DFT results

Formula, Space group, Case, Theory, Remark, Result
"amorphous multicomponent oxide with In, Ga and Zn cations in a mole ratio of 3:2:1", -, "O atom (bonded to 4 In; 3.54 Å from the defect) at interstitial H (charge +1; as a hydroxyl; nearest metals Ga at 2.5 Å, In at 2.7 Å, Zn at 2.8 Å, Ga at 3.1 Å and In at 3.1 Å)", DFT-r2SCAN, "not checked against measurements; a learned potential made the glass; includes a lasting rearrangement of the glass; without the cell's charged background, about 0.2 eV higher per unit of positive charge; with the core hole its sign may differ", initial-state ΔBE(O 1s) vs. the O mean in the defect-free film 0.22 eV; initial-state O 1s core-level binding energy shift relative to the same atom in the defect-free structure -0.06 eV
DMAS on bare RuO₂(110), -, "adsorbed as the whole molecule, 0.85 per square nanometre", r²SCAN+rVV10, "the slab's magnetism is unchecked; the slab's magnetism is probably much exaggerated; at best metastable, as a reacted form is lower in r2SCAN+rVV10", shortest N(adsorbate)-Ru(surface) bond length 2.30 Å; shortest H(adsorbate)-Ru(surface) bond length 1.95 Å; largest Δr(Si–N) upon adsorption 0.077 Å; largest Δr(Si–H) upon adsorption 0.047 Å; largest Δr(C–N) upon adsorption 0.042 Å
reaction Ru(Me-amd)2(CO)2* → Ru(CH3NC(CH3)NCH2)(Me-amd)(CO)2* + H* on Ru(0001) precovered with 3.8 NH per nm², -, "1.59 nm² cell, Me-amd: N,N'-dimethylacetamidinate", harmonic transition-state theory on optB88-vdW//rev-vdW-DF2, "the same calculation in rev-vdW-DF2 missed its lab check on clean surfaces' barriers; may be too fast, as any rise to the separated fragments isn't counted", "base-10 logarithm of the forward reaction rate constant in s⁻¹ at 200 °C 7.9; base-10 logarithm of the forward reaction rate constant in s⁻¹ at 300 °C 8.8; base-10 logarithm of the forward reaction rate constant in s⁻¹ at 400 °C 9.4; log10(reaction probability per collision from the gas) at 300 °C, site blocking by the layer ignored 0.0"
"indium gallium oxide (amorphous, 1 In per 1 Ga)", -, "Ga atom (bonded to 5 O; 3.03 Å from the defect) at interstitial H (charge -1; as a hydroxyl; nearest metals Ga at 2.4 Å, In at 2.7 Å, In at 2.8 Å, Ga at 3.0 Å and Ga at 3.1 Å)", DFT-r2SCAN, "not checked against measurements; a learned potential made the glass; it may ionize in a larger cell; metals trap two of the electrons, and in HSE06 such forms are almost never as stable as charge +1; without the cell's charged background, about 0.2 eV higher per unit of positive charge; with the core hole its sign may differ", initial-state ΔBE(Ga 1s) vs. the Ga mean in the defect-free film 0.05 eV; initial-state Ga 1s core-level binding energy shift relative to the same atom in the defect-free structure -0.04 eV
anatase TiO₂ supercell of 16 formula units with 1 Pb substituting for Ti and 2 F for O, -, "lowest-energy arrangement identified, zero stress, space group P4̄m2, ideal anatase cell setting with a ≤ b", PBEsol on r²SCAN+rVV10 geometries, not checked against measurements, "average Born effective charge of O along the a axis -3.12 e; average Born effective charge of O along the b axis -3.12 e; avg. O Born effective charge (BEC, cc component) -2.89 e; average Born effective charge of F along the a axis -2.29 e; average Born effective charge of F along the b axis -2.29 e; avg. F Born effective charge (BEC, cc component) -0.93 e"
"indium zinc oxide (amorphous, 2 In per 1 Zn)", -, "O atom (bonded to 3 In and 1 Zn; 2.87 Å from the defect) at interstitial H (charge +1; as a hydroxyl; nearest metals Zn at 2.4 Å, Zn at 2.5 Å, Zn at 2.5 Å, In at 2.8 Å and Zn at 2.9 Å)", HSE06 on r²SCAN geometries, such values missed their lab check; a learned potential made the glass, ¹⁷O QCC (C_Q) -1.98 MHz
bixbyite In₂O₃, "Ia3̄, #206", "Hf-for-In substitution adjacent to a vacant O site, indium site having 6 oxygen neighbours, mean distance 2.19 Å, excess of spin-up over spin-down worth 0 μB at charge +3 and 1 μB at charge +2", HISS, "the pair isn't bound at some charges; the host also self-traps holes; from an extrapolated curve; such barriers missed their lab check, and real ones can be far lower", Marcus barrier for hole capture in charge state +2 1.18 eV
amorphous HfO₂ on an amorphous SiO₂ substrate, -, Si atom (bonded to 3 O at 1.59 to 1.61 Å and 1 F at 1.63 Å; bonded to the added F; 1.3 Å into the amorphous SiO2 from the interface) at an O vacancy with added 2 F (charge 0; 0.5 Å into the amorphous HfO2 from the interface) in a stack, r²SCAN ΔSCF on HSE06 geometries, atoms' shifts narrowly missed their lab check; one small model of the interface; includes a wider rearrangement of the stack; the frozen core made Si's shifts 12% too large in test molecules, Si 2p binding energy shift relative to the average inside the defect-free amorphous SiO₂ 0.89 eV
reaction Al(Cp)* → Al* + (Cp)* on Al/Cu-terminated θ-CuAl2(101), -, -, harmonic transition-state theory on RPBE//rev-vdW-DF2, -, "base-10 logarithm of the forward reaction rate constant in s⁻¹ at 200 °C 5.0; base-10 logarithm of the forward reaction rate constant in s⁻¹ at 300 °C 6.2; base-10 logarithm of the forward reaction rate constant in s⁻¹ at 400 °C 7.1; common logarithm of the rate constant of the back reaction in s⁻¹ per site, at 300 °C and unit coverages 11.2; common logarithm of the reaction probability per molecule striking the surface from the gas at 300 °C -0.5"
"(1̄11)-oriented monoclinic HfO₂ with a hydroxylated surface holding 2.3 terminal OH, 2.3 bridged OH and 2.3 H₂O per square nanometre", -, "surface Hf atom (bonded to 6 O, and to O of the adsorbate; 2.0 Å below the adsorbate-free surface's top heavy atom) beside adsorbed atomic O, coverage 0.76 × 10¹⁴ cm⁻²", r²SCAN on r²SCAN+rVV10 geometries, -, "Hf Bader charge (ground state) 2.64 e; Bader charge on core-ionised Hf, counting the hole's positive charge 2.79 e"
zinc-blende GaAs, F-43m, "B on Ga's site next to a vacancy of Ga, charge 0, spin 3/2, about Cs symmetry, nucleus: B with 4 As at 2.13 to 2.16 Å, part of the defect, 2.13 Å from the atom with the most spin", PBEsol on HSE06 geometries, the ground state is unsure; not a gapped ground state in this method, isotropic component of the boron-11 hyperfine interaction -0.42 MHz; A_dip(¹¹B) (A∥ = A_iso + 2A_dip) 0.42 MHz; nuclear quadrupole coupling constant of ¹¹B -0.23 MHz; Voronoi spin population of the atom 0.020 electrons
WC, "P6̄m2, #187", "Ir diffusion via vacancies, occupying the C lattice site, associated with a missing C atom", RPBE on r²SCAN geometries, not checked against measurements; activation energies built on it missed their lab check, "barrier to migration parallel to the (001) plane 3.82 eV; E_m (3D), upper bound 4.73 eV; energy of the highest solute–vacancy exchange transition state above the lowest-energy solute–vacancy pair 3.82 eV"